Computed values

At the HSE06-D3(BJ) on r2SCAN+rVV10 geometries level, one CO2 molecule on free-standing monolayer h-BN with a ten-atom hole (two fused rings) whose 8 rim atoms each carry one H (the relaxed defect's two sides differ, and one is called the upper) (remark: r2SCAN+rVV10 missed its lab check on the few such cases measured; partly strain, at r2SCAN+rVV10's lattice constant) shows an energy relative to the free gas (at the transition state for passing through) of 0.178 eV and a barrier to pass through the sheet from its physisorption well on the upper side of 0.352 eV.